Simulation summary

Compound, Symmetry, Functional, Remark, ΔE_mix vs. P6/mmm Hf4Tl3 and P6/mmm Hf4Sn3 [meV atom⁻¹]
Hf4Tl2Sn, Cmmm, LDA, doubtful: it includes the strain energy of another functional's geometry, -15.09